1. reaction Ru(acac)2(CO)2* → Ru(acac)2(CO)* + CO* on Ru(10-15) precovered with 1.2 acac per nm², 1.69 nm² cell, acac: acetylacetonate: harmonic transition-state theory on r2SCAN+rVV10//rev-vdW-DF2 (remark: the same calculation in rev-vdW-DF2 missed its lab check on clean surfaces' barriers; any barrier to entering the layer is left out; may be too fast, as any rise to the separated fragments isn't counted) log10 of the reactive sticking coefficient at 300 °C, neglecting site blocking by the layer 0.0